DFT results

rhombohedral Bi$_{2}$Te$_{3}$, Ga on the Bi site (GaBi)
functional: DD-RSH-CAM
nearest-neighbor Ga-Te distance (charge state 0): 2.70 Å
Ga dopant offset from the lattice site at q = 0: 0.69 Å